Computed values

W5Ag, (010) film, about 14 Å thick ({100} on the underlying cubic axes); r2SCAN; electron work function 4.38 eV
In2AlN3 (P-3m1), (10-10) surface, 5.4 Å film; r2SCAN; electron work function 5.12 eV
NbPt (Pmma), (100) surface, 9.2 Å film; PBEsol; electron work function 4.81 eV
Ni4CuSe8 (F-43m), (001) surface, 14.8 Å film; r²SCAN+rVV10; electron work function 5.39 eV
Mo3Zn2N (P4132, cubic), (0 0 1) facet, 10.1 Å film; TM; electron work function 4.34 eV
La4PdAg3 (P4/mmm, tetragonal), (1 1 0) facet, 5.3 Å film; PBEsol; electron work function 2.71 eV
Sr3Au2In7 (C2/m, monoclinic), (1 0 0) facet, 15.0 Å film; r2SCAN; electron work function 3.44 eV
Nb (Cccm, orthorhombic), (0 0 1) facet, 21.6 Å film; PBEsol; electron work function 4.59 eV; vs expt.: Nb (bcc, Im-3m): work function = 4.02 eV (single crystal, (001) face)
Ca3Pd2Au (Cmmm), (010) surface, 22.2 Å film; r2SCAN; electron work function 2.77 eV
Ag2Cu3Al8 (Cmmm, orthorhombic), (1 1 0) facet, 20.5 Å film; r2SCAN (remark: doubtful); electron work function 4.45 eV
Au5Ag6Sn (Immm, orthorhombic), (0 0 1) facet, 6.1 Å film; HSE06 (remark: doubtful); electron work function 4.46 eV
La2CuSi (R3m, rhombohedral), (11-20) facet, 4.2 Å film; r2SCAN; electron work function 2.76 eV